DFT results

With DFT (r2SCAN), we obtain for VMn2Pd6 in Fmmm an electrons per atom (filled shells, V 3d) of 3.7, a band centre from the Fermi level (filled shells, V 3d) of -1.88 eV, an electrons per atom (filled shells, Mn 3d) of 5.5, a band centre from the Fermi level (filled shells, Mn 3d) of -3.13 eV, an electrons per atom (filled shells, Pd 4d) of 9.4 and a band centre from the Fermi level (filled shells, Pd 4d) of -2.96 eV.